Q: What does HSE give for BaTiF6 (Fm-3m)?
A: The calculated E_gap is 7.13 eV.

Task: estimate the HSE result for a Pb atom occupying an Ag lattice site in orthorhombic AgAlO2 (1/8 substitution) (remark: doubtful: it includes the strain energy of another functional's geometry).
Answer: ΔE_sub 0.23 eV